N_O defect in a-In-Ga-O (In/Ga = 2/1), O site originally coordinated by two Ga at 1.86 and 1.94 Å and one In at 2.26 Å / HISS (remark: a learned potential made the glass; not checked against measurements, and a related check on crystals missed; a single hole may be bound too weakly; one site in one model) / transition level below conduction band (+1/0): 0.52 eV / transition level below conduction band (0/-1): 1.29 eV / transition level above valence band (+1/0): 2.78 eV / transition level above valence band (0/-1): 2.01 eV
polar o-phase (Pca21) HfO₂ (111) film with 5 layers of metal ions and vacuum on both sides, polarization along c, NH substituted for O on both surfaces, 4 per surface per 45 Å² cell / r2SCAN+rVV10 (remark: not checked against measurements) / mean bond length in cation layer 1 (counted from the polarization's positive face): 2.149 Å / mean bond length in cation layer 2 (counted from the polarization's positive face): 2.123 Å / mean bond length in cation layer 3 (counted from the polarization's positive face): 2.122 Å / mean bond length in cation layer 4 (counted from the polarization's positive face): 2.136 Å / mean bond length in cation layer 5 (counted from the polarization's positive face): 2.137 Å
clean (100) surface of silicon with buckled dimers in a p(2×2) arrangement, one impact of a neutral 25 eV Ar atom, incident along the normal, on a line that passes 1.31 Å from Si 0.7 Å below the top and 0.90 Å from Si 1.4 Å below the top, slab at 0 K, depths below the host's highest atom, negative above it / r2SCAN molecular dynamics (remark: one trajectory, not a mean) / depth of the projectile (at 37.3 fs): 0.43 Å / depth of the projectile (at 63.4 fs): 0.91 Å / depth of the projectile (at 135 fs): 1.31 Å / depth of the projectile (at 219 fs): 0.56 Å / depth of the projectile (at 303 fs): -1.16 Å / depth of the projectile (at 351 fs): -2.33 Å
the reaction Ti(N(CH3)2)2(NH)Cl* → Ti(N(CH3)2)2(HCl)N* on N/Ti-terminated TiN(100) / harmonic transition-state theory on RPBE//rev-vdW-DF2 (remark: probably too high; no saddle, and the path may rise further) / log10 of the forward rate constant in s⁻¹ (200 °C): -33.5 / log10 of the forward rate constant in s⁻¹ (300 °C): -24.8 / log10 of the forward rate constant in s⁻¹ (400 °C): -18.7
HfZrO4 (space group Pc), Sb on Hf's site, polar orthorhombic phase, Hf and Zr in alternate (001) planes, charge -2, spin 1/2, about C1 symmetry, nucleus: Zr with 7 O at 2.13 to 2.35 Å, with the most spin / r2SCAN on HSE06 geometries (remark: not checked against measurements; this charge is never the stable one; a lower, rearranged state exists; the sign means little, as η is near 1) / quadrupole coupling eQVzz/h of ⁹¹Zr: -24.2 MHz
Cu at a (112̄1)[11̄00] STGB in hcp Ru, on Ru sites, solute coverage 2.39 atoms/nm² / r2SCAN + Landauer transport (remark: this method missed its lab check on pure metals' clean boundaries; may not be converged) / specific resistance added to the clean boundary's: 0.089 fΩ m² / specific resistance: 0.485 fΩ m² / mean electron reflection probability: 43.2 % / Landauer conductance per area: 0.8908 ×10¹⁵ S/m²
amorphous InGaZnO₄ cooled from the melt at 270 K/ps, In atom (neighbours O at 2.04, 2.06, 2.08 and 2.14 Å; nearest metal Ga at 2.87 Å; 2.43 Å from the defect) at an O vacancy (charge +2; the missing O was bonded to 2 In and 1 Ga; nearest metals Ga at 1.9 Å, In at 2.4 Å, In at 2.6 Å, Ga at 3.5 Å and Ga at 3.5 Å) / LAK ΔSCF on r2SCAN geometries (remark: not checked against measurements; a learned potential made the glass; without the cell's charged background, about 0.2 eV higher per unit of positive charge) / core-level In 3d binding-energy shift (relative to its element's mean in the defect-free film): 0.35 eV
gaseous PO(OH)⁺, doublet, cation of: hydroxooxophosphorus / ωB97X-D3(BJ) / shortest P-O distance (center to ligand): 1.451 Å / longest P-O distance (center to ligand): 1.540 Å / O-P-O angle: 121 degrees
gas-phase dissociative electron attachment e⁻ + TeMeCl → TeCl + CH3⁻ / ωB97M-V//ωB97X-D3(BJ) (remark: not checked against measurements) / thermochemical threshold energy at 0 K: 2.16 eV
the gas-phase dissociative ionization e⁻ + RhCp(PF3) → RhCp + PF3⁺ + 2 e⁻ / B2GP-PLYP-D3(BJ)//ωB97X-D3(BJ) (remark: not checked against measurements; a ground state's spin is unsure) / thermochemical threshold energy at 0 K: 13.55 eV
the reaction Ta(NH)Br4* → Ta(NH)Br3* + Br* on N-terminated ε-TaN(10-11) / optB88-vdW//rev-vdW-DF2 (remark: the same calculation in rev-vdW-DF2 missed its lab check) / activation barrier from the adsorbed reactant: 0.04 eV
wurtzite Al₀.₆₇Sc₀.₃₃N with 8.33% Ga on the cation sublattice, (0001)-oriented film at -1% epitaxial strain, biaxial, one Al₂₈Sc₁₆Ga₄N₄₈ special quasirandom structure, uniform switching through the hexagonal layered (h-BN-type) phase / r²SCAN / spontaneous polarization (half the charge switched along c): 118.3 μC/cm²